DFT results

formula & space group & theory & remark & net moment [μB per atom] \\
\hline
trigonal Ti6Nb3Mn12AlSn2 & P-3m1 & DFT (r2SCAN) & the magnetic order is undecided & 0.54 \\
monoclinic Mo9Ge & C2/m & DFT (r2SCAN) & - & 0.00 \\
Ga5Ge2Bi & P21 & DFT (r2SCAN) & - & 0.00 \\
monoclinic Ti2Ni3Bi3 & Cc & r2SCAN+rVV10 & - & 0.00 \\
SrYO2 & Pca21 & DFT (r2SCAN) & the magnetic order is undecided & 0.02 \\
orthorhombic Ba2Ag4O3 & Cmcm & DFT (r2SCAN) & - & 0.00 \\
orthorhombic Ca2GaSnN3 & Pnma & DFT (r2SCAN) & - & 0.00 \\
cubic Ti4CoIr & F-43m & DFT (r2SCAN) & - & 0.00 \\
Gd2S3-type Y2O3 & - & r2SCANh & - & 0.00 \\
cubic MgMoO4 & F-43m & DFT (r2SCAN) & - & 0.00 \\
orthorhombic BaSrY2S5 & Pbam & DFT (r2SCAN) & - & 0.00 \\
monoclinic Ba2Zn3Se5 & Cm & DFT (r2SCAN) & - & 0.00 \\